DFT results

compound, case, theory, remark, "intrinsic coercive field from the maximum slope of the switching path, forward [MV/cm]", "theoretical intrinsic coercivity from the steepest slope of the polarization-reversal path, backward [MV/cm]"
wurtzite AlN with 50% Y on the cation sublattice, "stress-free, one quasi-random Al24Y24N48 cell, uniform polarization reversal through the layered hexagonal structure", PBEsol, the same calculation in r2SCAN+rVV10 missed its lab check; real films switch at far lower fields, 12.1, 12.7
wurtzite GaN with 8.33% Sc on the cation sublattice, "(0001) film at +3% biaxial strain, one quasi-random Ga44Sc4N48 cell, uniform polarization reversal through the layered hexagonal structure", LDA, the same calculation in r2SCAN+rVV10 missed its lab check; real films switch at far lower fields, 29.6, 29.6
polar o-ZrO2 co-doped with cation-site Ga (3.12%) and anion-site F (1.56%), "stress-free, one quasi-random Zr31GaO63F cell, uniform polarization reversal through the tetragonal structure", r2SCAN+rVV10, this method missed its lab check; real films switch at far lower fields, 9.0, 7.7
wurtzite GaN with 33.3% In on the cation sublattice, "stress-free, one quasi-random Ga32In16N48 cell, uniform polarization reversal through the layered hexagonal structure", LDA, the same calculation in r2SCAN+rVV10 missed its lab check; real films switch at far lower fields, 36.9, 37.3
"magnesium-doped Hf0.5Zr0.5O2 in the polar Pca2_1 phase, Mg on 3.12% of cation sites with compensating V_O on 1.56% of O sites", "(111) film at +2% biaxial strain, one quasi-random Zr16Hf15MgO63 cell, uniform polarization reversal with oxygen crossing the cation planes, through Pbcm", r2SCAN, the same calculation in r2SCAN+rVV10 missed its lab check; real films switch at far lower fields, 17.5, 16.6
"indium-doped HfO2 in the polar Pca2_1 phase, In on 6.25% of cation sites with compensating V_O on 1.56% of O sites", "stress-free, one quasi-random Hf30In2O63 cell, uniform polarization reversal through the tetragonal structure", PBEsol, the same calculation in r2SCAN+rVV10 missed its lab check; real films switch at far lower fields, 16.2, 16.0
"yttrium-doped Hf0.5Zr0.5O2 in the polar Pca2_1 phase, Y on 6.25% of cation sites with compensating V_O on 1.56% of O sites", "(111) film at 0% biaxial strain, one quasi-random Hf15Zr15Y2O63 cell, uniform polarization reversal with the polar and spacer layers swapping roles", r2SCAN+rVV10, this method missed its lab check; real films switch at far lower fields, 10.6, 8.7